DFT results

The point defect V(Th)⁰ in Th2CeO6 (space group Immm) (36-site supercell, all Δμ = 0 relative to the elemental phases) was studied in PBEsol, where its formation energy E_f equals 18.45 eV.